Simulation summary

## Ta4Au intermetallic, thin film exposing the (001) face, approximately 11 Å thick, {110} in cubic notation, with vanadium replacing the outermost tantalum
BLYP results
work function: 3.97 eV

## SrRh2B2 (Fddd), (010) surface, 4.7 Å film
r2SCAN meta-GGA results
work function: 3.75 eV

## CrAl (Imma), (110) surface, 6.1 Å film
DFT (PBEsol) results
remark: doubtful
work function: 4.23 eV

## ruthenium monosulfide, neutral vacancy on the ruthenium sublattice (V_Ru) in a sheet, 36-atom simulation cell
DFT (PBEsol) results
remark: doubtful
work function: 4.73 eV

## potassium vanadium bromide (K2VBr6) (Fm-3m, No. 225), (111) face, slab thickness = 5.9 Å
r2SCAN+SOC results
remark: doubtful: the run may have ended in a false, metastable or unconverged electronic or spin state
work function: 6.02 eV

## barium magnesium silicide (BaMg2Si2) (I4/mmm, No. 139), (100) face, slab thickness = 9.2 Å
r2SCAN meta-GGA results
work function: 3.03 eV

## MnFeCoNi intermetallic (I-4m2, No. 119), (100) face, slab thickness = 3.5 Å
DFT (PBEsol) results
work function: 4.65 eV

## manganese vanadium sulfide (Mn2VS4) (C2/m, No. 12), (001) face, slab thickness = 15.6 Å
HSE06 hybrid DFT results
remark: doubtful
work function: 5.58 eV

## niobium chromium silicide (Nb4CrSi3) (I4/mcm, No. 140), (101) face, slab thickness = 8.8 Å
HSE06 hybrid DFT results
work function: 4.14 eV

## RuRh3 intermetallic (P63/mmc, No. 194), (0001) face, slab thickness = 4.3 Å
DFT (PBEsol) results
work function: 5.31 eV

## hafnium antimonide (Hf3Sb) (I-4, No. 82), (110) face, slab thickness = 15.7 Å
TM results
work function: 3.63 eV

## tetragonal Heusler FeRh2Sn, (100) face, slab thickness = 8.2 Å
SOGGA results
work function: 4.56 eV

## Ir2Rh intermetallic, thin film exposing the (001) face, thickness of about 11 Å, with substitution of the outermost Rh by Ag
r2SCAN meta-GGA results
work function: 5.12 eV

## hafnium nitride (Hf5N4) (I4/m, No. 87), (100) face, slab thickness = 10.6 Å
r2SCAN meta-GGA results
work function: 2.79 eV

## Sc5As4Se (Immm, No. 71), (010) face, slab thickness = 5.4 Å
r2SCAN meta-GGA results
work function: 3.61 eV

## yttrium platinum phosphide (Y2Pt6P) (R-3m, No. 166), (0001) face, slab thickness = 11.3 Å
DFT (PBEsol) results
work function: 4.82 eV

## magnesium zinc silicide (Mg2ZnSi) (Amm2, No. 38), (010) face, slab thickness = 9.7 Å
r2SCAN meta-GGA results
work function: 4.16 eV

## VW5Mo6 intermetallic (Immm, No. 71), (001) face, slab thickness = 13.3 Å
r2SCAN+SOC results
work function: 4.70 eV

## lanthanum cobalt germanide (LaCoGe3) (I4mm, No. 107), (100) face, slab thickness = 6.5 Å
DFT (PBEsol) results
work function: 4.05 eV

## MnCu3Al4 (P4/mmm), (110) surface, 10.3 Å film
r2SCAN meta-GGA results
work function: 4.53 eV

## Pd8Au3 intermetallic (C2/m, No. 12), (001) face, slab thickness = 9.7 Å
DFT (PBEsol) results
work function: 4.98 eV

## Au2Sn3 intermetallic (R-3c, No. 167), (10-11) face, slab thickness = 5.9 Å
HSE06 hybrid DFT results
work function: 4.34 eV

## IrZn2Ge (P63/mmc), (0001) surface, 4.1 Å film
v2-sregTM results
remark: doubtful
work function: 3.63 eV

## V5Al4 intermetallic (I4/mmm, No. 139), (110) face, slab thickness = 18.4 Å
HSE06 hybrid DFT results
work function: 4.67 eV